DFT results

compound  case  method  remark  log10 of the rate constant of crossing the barrier in s⁻¹ (from the adsorbed state, 300 °C)  log10 of the rate constant of crossing the barrier in s⁻¹ (from the adsorbed state, 400 °C)  log10 of the rate constant of crossing the barrier in s⁻¹ (from the adsorbed state, 500 °C)
clean Ge(001)-2×1  reaction GeH4(g) → GeH3* + H* (dissociative adsorption; GeH3 goes to the B atom and H to the Ge atom) at the two atoms of one dimer (bare Ge and bare B), 2.56 nm² cell  transition-state theory on HSE06-D3(BJ)//r²SCAN+rVV10  r2SCAN+rVV10 missed its lab check on barriers; a barrierless path may exist; one fragment hasn't reached its own site; the saddle may be that of another motion  11.4  11.6  11.8